crystal  system  theory  remark  result
gas-phase reaction CH3OH → HCHO + H2  -  r²SCAN-D4//PBE0-D3(BJ)  not checked against measurements  ΔH_rxn at 298 K 96.9 kJ/mol
the first intermediate in the aqueous cleavage of the Si-O bond of Si(OH)2F-OSiH3 (a cluster model of SiO2) by HF with HCl  3 further explicit waters, etchant at 1 mol/L, its parts already together, associative path; at this point: adduct  B3LYP-D4/C-PCM  -  distance between the central Si and the leaving O 1.653 angstrom
gas-phase dissociative electron attachment e⁻ + EtCOMe → CH3CO + C2H5⁻  parent molecule: 2-butanone  r²SCAN-D4//ωB97X-D3(BJ)  not checked against measurements  reaction threshold energy from thermochemistry at 0 K 3.67 eV
gas-phase dissociative ionization e⁻ + AuMe3 → AuMe2⁺ + CH3 + 2 e⁻  -  ωB97M-V//ωB97X-D3(BJ)  not checked against measurements  reaction threshold energy from thermochemistry at 0 K 9.14 eV
antipolar orthorhombic (Pbca) ZrO2 with Mg on 3.12% of the cation sites and compensating vacancies on 1.56% of the O sites  clamped to the polar phase's (111) plane at +1% biaxial strain, in its own lowest orientation, one quasi-random Zr31MgO63 cell  DFT (LDA)  not checked against measurements  shortest edge length of the pseudo-cubic unit cell 5.019 angstrom; intermediate edge length of the pseudocubic cell 5.057 angstrom; long-axis lattice parameter of the pseudocubic cell 5.232 angstrom
one Ir atom on free-standing monolayer 1H-MoSe2 with one Mo vacancy  -  r²SCAN+rVV10  not checked against measurements; a trap on the path costs more to leave; leaving the opening costs more  trans-sheet penetration energy barrier measured from the as-landed position 0.12 eV
non-crystalline In-Ga oxide of metal composition In:Ga = 3:1  O atom (bonded to 2 In and 1 Ga; 3.04 Å from the defect) at an O vacancy holding one H (charge +1; as H on metal; the missing O was bonded to 1 In and 2 Ga; nearest metals Ga at 1.8 Å, Ga at 2.2 Å, In at 2.3 Å, In at 3.2 Å and Ga at 3.2 Å)  HSE06 on r²SCAN geometries  such values missed their lab check; a learned potential made the glass  oxygen-17 quadrupolar coupling C_Q 5.48 MHz
I transfer to the surface, SiI3OC(CH3)(CHC(CH3)(O))* → SiI2OC(CH3)(CHC(CH3)(O))* + I*, on Ni/Si-terminated NiSi(111)  -  RPBE//rev-vdW-DF2  the barrier may be too low, as DFT didn't follow the whole path  ETS relative to the gas-phase reactant -0.01 eV